## reaction Cu(hfac)(cod)* → Cu(cyclo[CH2CH2CHCHCH2CHCHCH])(hfac)* + H* on Al/Cu-terminated θ-CuAl2(101), cod: 1,5-cyclooctadiene, hfac: hexafluoroacetylacetonate
harmonic transition-state theory on RPBE//rev-vdW-DF2 results
remark: a bond is so stretched that an adsorbate may be little more than its pieces; it probably has a faster way to split; further bonds break past the saddle
log10 kb (s⁻¹ per site, unit coverages) at 300 °C: 4.4

## the reaction Si2H6* → SiH3SiH2* + H* on Mo(321) precovered with 10.8 F per nm², 1.11 nm² cell
harmonic transition-state theory on r2SCAN+rVV10//rev-vdW-DF2 results
remark: the same calculation in rev-vdW-DF2 missed its lab check on clean surfaces' barriers; an adsorbed state may be short-lived; the saddle is mainly another motion than the bond's breaking
log10 kb (s⁻¹ per site, unit coverages) at 300 °C: 12.6

## loss of the cyclo-CCHCHCHCH ligand from Ru(cyclo-CCHCHCHCH)(CH3)(CO)2* to the Ru(0001) surface, leaving Ru(CH3)(CO)2*
harmonic transition-state theory on optB88-vdW//rev-vdW-DF2 results
remark: the same calculation in rev-vdW-DF2 missed its lab check on barriers; a ligand is bound by another atom than usual
log10 kb (s⁻¹ per site, unit coverages) at 300 °C: 11.1

## elementary step Si2H6* → SiH3SiH2* + H* on RuSi(110) (CsCl structure, Ru/Si termination) precovered with 7.2 Cl nm⁻², 0.97 nm² surface supercell
harmonic transition-state theory on optB88-vdW//rev-vdW-DF2 results
remark: the same calculation in rev-vdW-DF2 missed its lab check on clean surfaces' barriers; the surface itself rearranges; an adsorbate has partly split; the layer rearranges into a higher form than its reference, and a lower one may exist
log10 kb (s⁻¹ per site, unit coverages) at 300 °C: 10.1

## CH3CH2OH* → CH2CH2OH* + H* on Ir(111) at an hfac precoverage of 1.9 nm⁻², 1.61 nm² cell, hfac: hexafluoroacetylacetonate
harmonic transition-state theory on RPBE//rev-vdW-DF2 results
log10 kb (s⁻¹ per site, unit coverages) at 300 °C: 11.4

## reaction Hf(CH3O)(MeCp)2(CH3)* → Hf(cyclo[C(CH2)CHCHCHCH])(CH3O)(MeCp)(CH3)* + H* on Si-terminated HfSi(210) (axes b < c < a)
harmonic transition-state theory on optB88-vdW//rev-vdW-DF2 results
remark: the same calculation in rev-vdW-DF2 missed its lab check on barriers; an adsorbate's ring lies on the surface, and has nearly left its metal
log10 kb (s⁻¹ per site, unit coverages) at 300 °C: 4.3

## reaction Ni(dmap)2* → Ni(dmap)* + dmap* on Ni/Si-terminated NiSi(111) precovered with 13.0 Si per nm², 1.54 nm² cell, dmap: 1-dimethylamino-2-propoxide
harmonic transition-state theory on optB88-vdW//rev-vdW-DF2 results
remark: the same calculation in rev-vdW-DF2 missed its lab check on clean surfaces' barriers; the surface itself rearranges; the search may have missed a lower arrangement of the layer
log10 kb (s⁻¹ per site, unit coverages) at 300 °C: -17.5

## WCl6* → WCl5* + Cl* over Si-terminated tetragonal WSi2(112) in the presence of 4.8 CH3 per nm², 1.24 nm² surface supercell
harmonic transition-state theory on rev-vdW-DF2 results
remark: this method missed its lab check on clean surfaces' barriers; an adsorbed state may be short-lived; the barrier may be too high, as the path starts above the reactants' lowest state; the layer rearranges into a higher form than its reference, and a lower one may exist
log10 kb (s⁻¹ per site, unit coverages) at 300 °C: 8.6

## bond scission step AlH(CH3)2* → Al(CH3)2* + H* on the Al/Co-terminated (110) facet of CoAl decorated with Al adatoms at 14.3 nm⁻², 0.91 nm² surface supercell
harmonic transition-state theory on optB88-vdW//rev-vdW-DF2 results
remark: the same calculation in rev-vdW-DF2 missed its lab check on clean surfaces' barriers; an adsorbed state may be short-lived
log10 kb (s⁻¹ per site, unit coverages) at 300 °C: 12.1

## the reaction Pt(CH3)2(CO)2* + O* → Pt(CH2)(CH3)(CO)2* + OH* on Pt(111)
harmonic transition-state theory on optB88-vdW//rev-vdW-DF2 results
remark: the same calculation in rev-vdW-DF2 missed its lab check on barriers; a bond is so stretched that an adsorbate may be little more than its pieces; a ligand is bound by another atom than usual
log10 kb (s⁻¹ per site, unit coverages) at 300 °C: -0.8

## formation of Mo(NH2)Br* and HBr* from Mo(HBr)(NH2)Br* on the Mo/N-terminated (001) facet of β-phase Mo2N
harmonic transition-state theory on optB88-vdW//rev-vdW-DF2 results
remark: the same calculation in rev-vdW-DF2 missed its lab check on barriers; the program warned about an electronic state
log10 kb (s⁻¹ per site, unit coverages) at 300 °C: 11.0

## SiH2I2* → SiHI2* + H* on Co/Si-terminated CoSi(100) with 1.3 iPr-amd per nm², 1.56 nm² cell, iPr-amd: N,N'-diisopropylacetamidinate
harmonic transition-state theory on r2SCAN+rVV10//rev-vdW-DF2 results
remark: the same calculation in rev-vdW-DF2 missed its lab check on clean surfaces' barriers; a bond is so stretched that an adsorbate may be little more than its pieces; the slab's lower magnetic state isn't used
log10 kb (s⁻¹ per site, unit coverages) at 300 °C: 5.5

## *RhCl(CO)2 + *Al → *Rh(CO)2 + *AlCl on Rh(111)
harmonic transition-state theory on optB88-vdW//rev-vdW-DF2 results
remark: the same calculation in rev-vdW-DF2 missed its lab check on barriers; a ligand is bound by another atom than usual; the saddle is only one stage's, and another may be higher; DFT didn't follow the whole path
log10 kb (s⁻¹ per site, unit coverages) at 300 °C: 4.4

## the reaction MoCl4* + H* → MoCl3* + HCl* on Si-terminated Mo5Si3(110)
harmonic transition-state theory on optB88-vdW//rev-vdW-DF2 results
remark: the same calculation in rev-vdW-DF2 missed its lab check on barriers; the barrier may be far too high, as the path may not begin at the reactant's lowest pose; the path may not begin at the reactant's pose; only an estimate, as no saddle converged; further bonds break past the saddle
log10 kb (s⁻¹ per site, unit coverages) at 300 °C: -1.2

## the reaction Al(N(CH3)2)* → Al* + N(CH3)2* on Al/Rh-terminated RhAl(110) precovered with 4.0 Cl per nm², 1.01 nm² cell
harmonic transition-state theory on r2SCAN+rVV10//rev-vdW-DF2 results
remark: the same calculation in rev-vdW-DF2 missed its lab check on clean surfaces' barriers; the layer rearranges into a higher form than its reference, and a lower one may exist; an adsorbed state may be short-lived; the barrier may be too high, as the path starts above the reactants' lowest state
log10 kb (s⁻¹ per site, unit coverages) at 300 °C: 10.3

## surface dissociation step SiCl2CH2CHCH2* + * → SiClCH2CHCH2* + Cl* on Co/Si-terminated CoSi2(110)
harmonic transition-state theory on optB88-vdW//rev-vdW-DF2 results
remark: the same calculation in rev-vdW-DF2 missed its lab check on barriers; the surface itself rearranges
log10 kb (s⁻¹ per site, unit coverages) at 300 °C: 12.7